Calculated properties

O8 Ta3 W1 (Cmmm, orthorhombic), +3% (001) biaxial strain, out-of-plane dimension fixed; revPBE; density of states within about 0.4 eV of the Fermi energy 0.441 states/eV per atom
2H-SiC, starting from the wurtzite structure; SevenNet-0 (machine-learned potential); ΔHf -0.3 eV per atom [lab value: SiC (cubic, beta, F-43m): formation enthalpy -65.3 kJ/mol (298.15 K)]